DFT results

Experiment gives Si3N4 (P63/m) a = 7.608, c = 2.911 Å (β (hP14)) and a density of 3.1 g/cm³ (β, ceramic, hot-pressed). β-Si₃N₄ in P6₃/m, #176 was studied in DFT-PBE, where its lattice parameter a equals 7.665 angstrom, its c-axis length equals 2.927 angstrom, its crystal density equals 3.128 g/cm^3, its average nearest-neighbour interatomic distance equals 1.745 angstrom and its shortest nearest-neighbor distance equals 1.743 angstrom.

Within PET-OMat-S (machine-learned potential), Vac_Zn⁰ (site 2 of 3) in MgZn₅Se₆ in Pmm2, #25 (supercell size: 24 atoms, reference: pure elements) is found to have a formation energy E_f of 3.30 eV.

Ta_W (site 1 of 3) in W₃MoO₁₂ in P4, #75 (1 out of 6) was studied in PET-OMAD-S (machine-learned potential), where its substitution energy equals -0.81 eV.

an Ag₂CuIn(100) slab in I4̄m2, #119 (8.1 Å thick film) was studied in PBE+D3 (remark: doubtful: it includes the strain energy of another functional's geometry), where its γ_surf equals 1.39 J/m2.